The neutral Te vacancy (V$_\text{Te}$) (site 2 of 2) in NbWSe$_3$Te in P3m1, No. 156 (48 atoms per supercell, pure elements as reference) was studied in HSE06 hybrid DFT (remark: doubtful: it includes the strain energy of another functional's geometry), where its energy of formation equals 2.34 eV.
Within HSE06 hybrid DFT, the neutral Ni vacancy (V$_\text{Ni}$) in NiAg$_2$Zn$_5$ in I4/mmm, No. 139 (32 atoms per supercell, pure elements as reference) (remark: doubtful: it includes the strain energy of another functional's geometry) is found to have an energy of formation of 0.91 eV.